Calculated properties

Boltzmann equation in r2SCAN gives Ag₃Sn₄SiP₆ [I4̄2m] (temperature: 300) a directionally averaged lattice thermal conductivity κ_L at 300 K from the r2SCAN phonon BTE of 0.75 W m⁻¹ K⁻¹, a smallest eigenvalue of the κ_L tensor at 300 K (r2SCAN-BTE) of 0.74 W m⁻¹ K⁻¹, a κ_ph anisotropy ratio (max/min, 300 K, r2SCAN-BTE) of 1.01, an average phonon linewidth-to-frequency ratio at 300 K from the Boltzmann transport equation with r2SCAN of 4.37 % and a fractional contribution of intermode tunnelling to κ_ph at T = 300 K from the phonon Boltzmann equation in r2SCAN of 26.48 %.